Calculated properties

Crystal; Theory; log10 hole carrier concentration (cm-3); Acceptor transition level relative to the VBM [eV]; log10(compensating charge concentration [cm^-3]); Dopant chemical potential relative to saturation [eV]
4H-SiC grown at T = 2200 °C with anion share 1 and doped with Al to 10^20.4 cm^-3; VASP (PBEsol); 20.40; 0.160; 16.81; -0.298